HSE06 run on O_i near the a-HfO2/a-In3GaZn2O8 interface, d = 5.1 Å from interface 1 into a-HfO2, first shell: 3 Hf / 1 O (charge +2), 3 Hf (charge -2) (remark: one site in one model; one charge is only metastable; the glass itself may hold the carrier; the defect moves or rebonds away from this site; a charge may be bound only by the small cell; this method missed its lab check) finished: defect level (+2/+1) above E_V of a-In3GaZn2O8 = -0.20 eV, depth of the (+2/+1) defect level below the conduction band edge of amorphous In3GaZn2O8 = 2.46 eV, defect level (+2/+1) above E_V of a-HfO2 = 0.25 eV, depth of the (+2/+1) defect level below the conduction band edge of amorphous HfO2 = 5.31 eV, defect level (+1/0) above E_V of a-In3GaZn2O8 = -0.36 eV, depth of the (+1/0) defect level below the conduction band edge of amorphous In3GaZn2O8 = 2.63 eV